Calculated properties

According to ωB97X-D3(BJ), gaseous SOF⁺ (singlet, cation of: fluorooxosulfur) has a harmonic vibrational frequency of mode 1 of 3 (ascending order) of 470 cm⁻¹, a harmonic vibrational frequency of mode 2 of 3 (ascending order) of 983 cm⁻¹ and a harmonic vibrational frequency of mode 3 of 3 (ascending order) of 1486 cm⁻¹.
According to rev-vdW-DF2, the band of the antisymmetric Hf-N stretch of N bonded to two C and Hf (mixed with the rock of CH3 bonded to N; one mode per cell) at the reacting site after the step N-H* + Hf(NMe2)4 → N-Hf(NMe2)3* + HNMe2 on (NH₂ + H)/AlN(10-10) at full coverage (one NH₂ atop each surface Al, one H atop each surface N) (0.9 nm² cell) (remark: the product may have lower forms; less sure, as it couples to atoms that were held) has a harmonic vibrational wavenumber ν̃ of 510 cm⁻¹.
At the rev-vdW-DF2 level, the band of the bend of SiH bonded to two Ge and Si (2 modes per cell) at the reacting site after the step SiH4(g) → SiH3* + H* (at the two atoms of one dimer (bare Si and bare Si)) on clean Si0.5Ge0.5(001)-2×1 (2.5 nm² cell) (remark: the product may have lower forms) shows an ω_harm (intensity-weighted mean) of 580 cm⁻¹.
At the r2SCAN level, the nitrogen–tin complex (NSi–SnSi) in c-Si (charge -1, Cs but nearly C3v symmetry, local vibrational mode: the highest of 2) shows an ω_harm of 674 cm⁻¹, an ω_harm (64-site cell, 1 k-point) of 669 cm⁻¹ and a localised-mode wavenumber in the harmonic approximation for ¹⁵N rather than ¹⁴N on the defect's N site of 657 cm⁻¹.
At the PBEsol level, the band of the C-C stretch of CH bonded to two C and Hf (mixed with the bend of CH bonded to two C and Hf; C-C stretch of CH3 bonded to C; the 3rd highest in wavenumber of 3 such; one mode per cell) at the reacting site after the step N-H* + Hf(MeCp)2Me(OMe) → N-Hf(MeCp)2(OMe)* + CH4 on β-phase Si₃N₄ (0001) surface with areal densities of 6.0 NH₂/nm² and 6.0 NH/nm² (1.5 nm² cell) (remark: such values missed their lab check in r2SCAN+rVV10; the product may have lower forms) shows a harmonic vibrational wavenumber ν̃ of 1248 cm⁻¹.
At the r2SCAN level, the chlorine–silicon complex (ClC–SiC) in 4H-SiC (4H polytype, charge +1, Cs symmetry, local vibrational mode: the 3rd highest of 3, mainly a stretch of Si-Si, in a phonon gap) (remark: its lab check passed, but had no case like this; the structure may be metastable in r2SCAN) shows an ω_harm of 644 cm⁻¹.
At the rev-vdW-DF2 level, the band of the rock of CH3 bonded to N (the lower in wavenumber of 2 such; 3 modes per cell) at the reacting site after the step O-H* + SiMe3(NMe2) → O-SiMe2(NMe2)* + CH4 on a-SiO₂ with 4.1 surface OH sites per nm² (1.5 nm² cell) (remark: such values missed their lab check in r2SCAN+rVV10; one small patch, and a learned potential made the glass; the product may have lower forms) shows an ω_harm (intensity-weighted mean) of 1110 cm⁻¹.
According to ωB97X-D3(BJ), gaseous CoH2Cl⁺ (quartet, rearranged, cation of: chlorodihydridocobalt) has a harmonic vibrational frequency of mode 1 of 6 (ascending order) of 81 cm⁻¹, a harmonic vibrational frequency of mode 2 of 6 (ascending order) of 194 cm⁻¹, a harmonic vibrational frequency of mode 3 of 6 (ascending order) of 496 cm⁻¹, a harmonic vibrational frequency of mode 4 of 6 (ascending order) of 747 cm⁻¹, a harmonic vibrational frequency of mode 5 of 6 (ascending order) of 1086 cm⁻¹ and a harmonic vibrational frequency of mode 6 of 6 (ascending order) of 3937 cm⁻¹.
At the rev-vdW-DF2 level, the band of the Si-H stretch of SiH bonded to two Ge (one mode per cell) at the reacting site after the step H* + H* → H2(g) (with both atoms from the first of two neighbouring top atoms that aren't dimerised (SiH-H and SiH-H); each site atom also has an outer H) on H-covered Ge(001)-2×1, with its top layer of Si (2.6 nm² cell) (remark: the product may have lower forms) shows a harmonic vibrational wavenumber ν̃ of 2078 cm⁻¹.
At the r2SCAN level, an interstitial nitrogen atom (Nᵢ) in sapphire (Al₂O₃) (charge -1, C1 symmetry, local vibrational mode: the 2nd highest of 2) (remark: its lab check passed, but had no case like this; may lie within the host's longitudinal optical band) shows an ω_harm of 901 cm⁻¹.
At the r2SCAN level, interstitial F in wurtzite GaN in P63mc (charge -1, C3v symmetry, local vibrational mode: the highest of 4 found about its light atoms, mostly of atoms other than the defect's F) (remark: further local modes may be missing) shows an ω_harm of 814 cm⁻¹.
According to PBEsol at r²SCAN's lattice, Si on Ga's site in InGaZnO4 in P2/m (Ga and Zn ordered in rows, charge +1, Cs symmetry, local vibrational mode: the 2nd highest of 4) (remark: its lab check passed, but had no case like this) has an ω_harm of 819 cm⁻¹.
At the r2SCAN level, the germanium–nitrogen complex (GeY–NO) in cubic Y₂O₃ in Ia-3, No. 206 (charge +4, C1 symmetry, further mode above the host's phonon bands: the 2nd highest of 2, largest on an O with 1 Ge, 3 Y and 2 O as neighbours) shows an ω_harm of 737 cm⁻¹.
At the r²SCAN+rVV10 level, the band of the Si-H stretch of SiH3 bonded to Si (one mode per cell) at the reacting site after the step SiH4(g) → SiH3* + H* (at the two atoms of one dimer (bare Si and bare Si)) on clean Si0.75Ge0.25(001)-2×1 (2.4 nm² cell) (remark: the product may have lower forms) shows a harmonic vibrational wavenumber ν̃ of 2206 cm⁻¹, an anharmonicity-corrected wavenumber (Morse model) of 2129 cm⁻¹ and a harmonic freq. (deuterated, H → D) of 1592 cm⁻¹.
According to PBEsol at r²SCAN's lattice, carbon replacing oxygen (CO) in ordered Hf₀.₅Zr₀.₅O₂ in Pc, No. 7 (polar orthorhombic phase, Hf and Zr in alternate (001) planes, charge -2, at a 4-fold site of O, C1 symmetry, local vibrational mode: the only one) (remark: its lab check passed, but had no case like this) has an ω_harm of 823 cm⁻¹.
According to PBEsol, the band of the in-plane vibration of H bonded to three W (mixed with the up-and-down vibration of H bonded to three W; the higher in wavenumber of 2 such; 2 modes per cell) at the reacting site after the step H2 → H* + H* (H2 dissociates at a bond to H) on bare tungsten (110) substrate (1.1 nm² cell) (remark: such values missed their lab check in r2SCAN+rVV10; the product may have lower forms) has an ω_harm (intensity-weighted mean) of 837 cm⁻¹.
According to PBEsol at r²SCAN's lattice, the hydrogen–oxygen complex (Hᵢ–Oᵢ) in bixbyite In₂O₃ in Ia-3, No. 206 (charge -1, C3 symmetry, local vibrational mode: the highest of 5, mainly a stretch of O-H) has an ω_harm of 3538 cm⁻¹.
At the r2SCAN level, an interstitial nitrogen atom (Nᵢ) in baddeleyite-type HfO₂ (charge +3, C1 symmetry, local vibrational mode: the 2nd highest of 3, mainly a stretch of O-N) (remark: its lab check passed, but had no case like this) shows an ω_harm of 1179 cm⁻¹, a localised-mode wavenumber in the harmonic approximation for ¹⁵N rather than ¹⁴N on the defect's N site of 1154 cm⁻¹ and a harmonic LVM frequency with one ¹⁶O located 1.28 Å from the defect N replaced by ¹⁸O of 1157 cm⁻¹.
At the ωB97X-D3(BJ) level, gaseous SbI2 (name: antimony diiodide) shows a harmonic vibrational frequency of mode 1 of 3 (ascending order) of 67 cm⁻¹, a harmonic vibrational frequency of mode 2 of 3 (ascending order) of 226 cm⁻¹ and a harmonic vibrational frequency of mode 3 of 3 (ascending order) of 228 cm⁻¹.
According to ωB97X-D3(BJ), gaseous YCl3 (name: yttrium trichloride) has a harmonic vibrational frequency of mode 1 of 6 (ascending order) of 43 cm⁻¹, a harmonic vibrational frequency of mode 2 of 6 (ascending order) of 78 cm⁻¹, a harmonic vibrational frequency of mode 3 of 6 (ascending order) of 80 cm⁻¹, a harmonic vibrational frequency of mode 4 of 6 (ascending order) of 339 cm⁻¹, a harmonic vibrational frequency of mode 5 of 6 (ascending order) of 397 cm⁻¹ and a harmonic vibrational frequency of mode 6 of 6 (ascending order) of 397 cm⁻¹.